DFT results

Compound; Symmetry; Theory; Remark; Formation enthalpy [eV/atom]; measured
indium gold antimonide (InAu₂Sb₃); P3m1; PET-OMAD-S (machine-learned potential); -; 0.14; -
molybdenum chromium oxide (MoCrO₆); Amm2; TPSS; doubtful: it includes the strain energy of another functional's geometry; -1.61; -
indium gallium aluminum oxide (In₂GaAlO₆); Cm; r²SCAN; doubtful: it includes the strain energy of another functional's geometry; -2.18; -
Sn2GeSi; P3m1; PBE+SOC; -; 0.10; -
TiMg intermetallic; P6̄m2; PET-OMat-S (machine-learned potential); -; 0.21; -
cadmium tin telluride (CdSnTe₂); P4mm; DFT-LDA; doubtful: it includes the strain energy of another functional's geometry; 0.02; -
thortveitite-type Mg₂As₂O₇; -; WC; doubtful: it includes the strain energy of another functional's geometry; -1.85; -
KB₃C₅; Amm2; SevenNet-l3i5 (machine-learned potential); -; 0.07; -
zirconium sulfide (ZrS₂); I4₁/amd; DFT-LDA; -; -1.65; ZrS2 (P-3m1): formation enthalpy -135.3 kcal/mol (298 K)
InGaSe2; Cm; GGA-PBEsol; doubtful: it includes the strain energy of another functional's geometry; -0.53; -
ordered Ta₀.₅Nb₀.₅P; P3m1; GGA-PBE; -; -0.16; -
HfGeSi₄N₈; R3m; PET-OMAD-S (machine-learned potential); -; -0.94; -
BiSbS₂; P3m1; PBEsol+D3(BJ); -; -0.50; -
ordered Zn₀.₇₅Mg₀.₂₅O; Cm; rev-vdW-DF2; -; -1.53; -
lead mercury zinc telluride (PbHg₂ZnTe₄); Amm2; MACE-MPA-0 (machine-learned potential); -; -0.23; -
K₂OsCl₃Br₃; Fmm2; GGA-PBEsol; -; -1.12; -